Calculations on Mo<sub>3</sub>O<sub>8</sub> [P2<sub>1</sub>] with r²SCAN+U yield a ΔE<sub>f</sub> of -1.94 eV atom⁻¹.

With r²SCAN+rVV10, we obtain for the (-111) surface of Sr4Mg2WTeO12 [P-1] a surface energy of 1.57 J/m^2.

With r²SCAN+rVV10, we obtain for NaSbO<sub>2</sub>(OH)<sub>2</sub> [C2/c] a magnetic moment per atom of 0.00 μ_B/atom.

With r²SCAN+rVV10, we obtain for CsSn15Te15F [P1] a magnetic moment per atom of 0.00 μ_B/atom.

Calculations on Li3SF [Pm-3m] with r²SCAN yield a crystallographic density D<sub>x</sub> of 2.10 g/cm3, an energy above the lowest-energy combination of other phases of 81 meV per atom and a cohesive energy per atom of 3.81 eV atom⁻¹.

With r²SCAN, we obtain for Pa3Si5Se2 [I4/mmm] an incompressibility of 111 GPa.

With r²SCAN, we obtain for AgF<sub>3</sub> [P3<sub>2</sub>21] an atomic volume of 14.3 Å3/atom.

Calculations on Er<sub>2</sub>NiRhSb<sub>2</sub>(112) [P-4m2] (spin polarization neglected) with r²SCAN+rVV10 yield a surface energy of 1.48 J/m^2.

Calculations on Cd<sub>4</sub>Te<sub>2</sub>SeS [R3m] with HSE yield a calculated energy gap of 0.90 eV.

With HSE, we obtain for chalcopyrite-ordered GaSb<sub>0.5</sub>As<sub>0.5</sub> a calculated energy gap of 1.07 eV. As measured, GaSb0.5As0.5 (alloy, F-43m) has a band gap of 0.81 eV.

Calculations on Cs<sub>2</sub>Rb<sub>6</sub>K<sub>6</sub>Si<sub>4</sub>Te<sub>3</sub>F<sub>24</sub> [R-3m] with r²SCAN yield an incompressibility of 18 GPa.

Calculations on a K<sub>Ba</sub> center in rock-salt BaSe [Fm-3m] with r²SCAN, against HSE06's band edges yield an acceptor CTL w.r.t. VBM of 0.36 eV, a deepest defect level measured from the nearest band edge of 0.36 eV, an acceptor PL peak energy of 2.09 eV and a classical energy barrier to non-radiative capture at the defect of 2.86 eV.

Calculations on Pd<sub>5</sub>AuGe [P4/mmm] with r²SCAN yield an atomic volume of 15.9 Å3/atom.

Calculations on Ba2Ag5Ga3 [P-4m2] with r²SCAN yield a shear elastic modulus of 18 GPa and an elastic modulus (E) of 49 GPa.

Calculations on Ag<sub>15</sub>CuCd<sub>8</sub>Ge<sub>8</sub>Se<sub>32</sub>(102) [P-4] with r²SCAN yield a surface energy of 0.40 J/m^2.

Calculations on Ba<sub>3</sub>Pd<sub>2</sub>(10-1) [C2/m] with r²SCAN yield a surface energy of 0.32 J/m^2.

Calculations on NiAs-type MgSe with r²SCAN yield a ΔE<sub>f</sub> of -1.45 eV atom⁻¹. As measured, MgSe (NaCl type (B1), Fm-3m) has a formation enthalpy of -272 kJ/mol (298 K).

With r²SCAN, we obtain for Hf6Hg5C5 [P-3m1] a magnetic moment per atom of 0.00 μ_B/atom.

With r²SCAN+rVV10, we obtain for AgCuZnSiS<sub>4</sub> [I-4] an atomic volume of 19.1 Å3/atom.

With r²SCANh, we obtain for Y<sub>6</sub>Al<sub>11</sub>GeN<sub>18</sub> [P1] a calculated SOC-corrected band gap of 1.48 eV, a crystallographic density D<sub>x</sub> of 4.28 g/cm3 and an energy above the lowest-energy combination of other phases of 142 meV per atom.

With HSE, we obtain for Y<sub>4</sub>Ga<sub>2</sub>O<sub>9</sub> [P2<sub>1</sub>/c] a magnetic moment per atom of 0.00 μ_B/atom.

Calculations on K<sub>18</sub>Ni<sub>10</sub>Sn<sub>11</sub>O<sub>40</sub> [P1] with r²SCAN+U yield an energy above the lowest-energy combination of other phases of 28 meV per atom.

With r²SCAN, we obtain for a dilute O solute in Sc6Hf15C19 [P-3] a ΔH<sub>sol</sub>(O on C site) of -8.20 eV, a solution energy of O on the C site at saturation of -1.35 eV and a change in supercell volume on replacing one carbon atom with oxygen of -5.6 Å3.

With r²SCAN+rVV10, we obtain for BaIrO<sub>5</sub> [P-1] a crystallographic density D<sub>x</sub> of 7.20 g/cm3, an energy above the lowest-energy combination of other phases of 125 meV per atom and a cohesive energy per atom of 4.78 eV atom⁻¹.